* In₄Sn₃O₁₂ [#1], substitutional Hg on the In site (Hg_In) (site 3 of 4), 1 of 8 replaced: MACE-MPA-0 (machine-learned potential) ΔE_sub 3.79 eV
* Ga2Te5 [I4/m], Ru substituting for Ga, 1 in 8: vdW-DF2 (remark: doubtful: it includes the strain energy of another functional's geometry) ΔE_sub 1.89 eV
* NbW₃S₇Se [#8]: vdW-DF3-opt1 DOS near EF (about ±0.4 eV) 0.288 states/eV per atom
* L10 AuCu [#123], substitutional Cd on the Au site (Cd_Au), 1 of 16 replaced: hybrid DFT (HSE06) DOS near EF (about ±0.4 eV) 0.240 states/eV per atom